Calculations on Ag5Zn6Ga (Immm, orthorhombic) with DFT (r2SCAN) yield a stiffness matrix element C44 of 49.3 GPa, a stiffness matrix element C55 of 37.1 GPa and a stiffness matrix element C66 of 53.3 GPa.
With r2SCAN+rVV10, we obtain for C16H14Cl2N2O2 (P-1, triclinic) a stiffness matrix element C24 of -2.6 GPa, a stiffness matrix element C25 of 0.1 GPa, a stiffness matrix element C26 of -7.1 GPa, a stiffness matrix element C34 of -2.5 GPa, a stiffness matrix element C35 of 8.3 GPa and a stiffness matrix element C36 of -2.0 GPa.
Calculations on beta-ThSi2 with DFT (r2SCAN) yield a stiffness matrix element C11 of 157 GPa, a stiffness matrix element C12 of 102 GPa, a stiffness matrix element C13 of 75.4 GPa, a stiffness matrix element C33 of 205 GPa and a stiffness matrix element C44 of 84.3 GPa.
With DFT (r2SCAN), we obtain for Sc6MnZn5 (Immm, orthorhombic) a stiffness matrix element C11 of 145 GPa, a stiffness matrix element C12 of 65.1 GPa, a stiffness matrix element C13 of 20.4 GPa, a stiffness matrix element C22 of 111 GPa, a stiffness matrix element C23 of 58.3 GPa and a stiffness matrix element C33 of 153 GPa.
With DFT (r2SCAN), we obtain for FePdCu (C2/m, monoclinic) a stiffness matrix element C46 of 13.9 GPa.
With DFT (r2SCAN), we obtain for CaHf2N3 (P63/mmc, hexagonal) a stiffness matrix element C11 of 429 GPa, a stiffness matrix element C12 of 106 GPa, a stiffness matrix element C13 of 89.9 GPa, a stiffness matrix element C33 of 420 GPa and a stiffness matrix element C44 of 125 GPa.
Calculations on HfZrIr2Sb2 (Pm, monoclinic) with DFT (r2SCAN) yield a stiffness matrix element C46 of 0.0 GPa.
With DFT (r2SCAN), we obtain for Sr2InVO6 (Fm-3m, cubic) a stiffness matrix element C11 of 295 GPa, a stiffness matrix element C12 of 104 GPa and a stiffness matrix element C44 of 75.4 GPa.
Calculations on K3Nd(C2O4)3·3H2O (P-1, triclinic) with r2SCAN+rVV10 yield a stiffness matrix element C44 of 15.2 GPa, a stiffness matrix element C55 of 16.6 GPa, a stiffness matrix element C66 of 20.2 GPa, a stiffness matrix element C14 of 4.3 GPa, a stiffness matrix element C15 of 6.8 GPa and a stiffness matrix element C16 of -1.2 GPa.
With r2SCAN+rVV10, we obtain for BaSrAu2Sb2 (P-3m1, trigonal) a stiffness matrix element C11 of 131 GPa, a stiffness matrix element C12 of 53.7 GPa, a stiffness matrix element C13 of 25.6 GPa, a stiffness matrix element C33 of 66.2 GPa, a stiffness matrix element C44 of 28.1 GPa and a stiffness matrix element C14 of 4.1 GPa.
Calculations on Sr6Pt2Au (P-31m) with DFT (r2SCAN) yield a stiffness matrix element C11 of 44.2 GPa, a stiffness matrix element C12 of 20.6 GPa, a stiffness matrix element C13 of 19.7 GPa, a stiffness matrix element C33 of 42.5 GPa, a stiffness matrix element C44 of 13.4 GPa and a stiffness matrix element C15 of 0.2 GPa.
Calculations on Ag3Zn4F12 (Im-3) with DFT (r2SCAN) yield a stiffness matrix element C11 of 139 GPa, a stiffness matrix element C12 of 81.9 GPa and a stiffness matrix element C44 of 30.4 GPa.
With DFT (r2SCAN), we obtain for Sm3Si2O6Cl5 (C2/m, monoclinic) a stiffness matrix element C44 of 14.0 GPa, a stiffness matrix element C55 of 40.6 GPa, a stiffness matrix element C66 of 17.0 GPa, a stiffness matrix element C15 of -2.5 GPa, a stiffness matrix element C25 of -3.2 GPa and a stiffness matrix element C35 of -0.1 GPa.
With DFT (r2SCAN), we obtain for BaAg2BSe4 (I-42m, tetragonal) a stiffness matrix element C11 of 96.4 GPa, a stiffness matrix element C12 of 53.6 GPa, a stiffness matrix element C13 of 36.4 GPa, a stiffness matrix element C33 of 57.6 GPa, a stiffness matrix element C44 of 17.0 GPa and a stiffness matrix element C66 of 31.2 GPa.
With DFT (r2SCAN), we obtain for LaCoIrSi2 (I-4m2, tetragonal) a stiffness matrix element C11 of 279 GPa, a stiffness matrix element C12 of 105 GPa, a stiffness matrix element C13 of 89.3 GPa, a stiffness matrix element C33 of 162 GPa, a stiffness matrix element C44 of 114 GPa and a stiffness matrix element C66 of 121 GPa.
With r2SCAN+rVV10, we obtain for La3InTe2 (Immm, orthorhombic) a stiffness matrix element C44 of 17.3 GPa, a stiffness matrix element C55 of 60.5 GPa and a stiffness matrix element C66 of 14.9 GPa.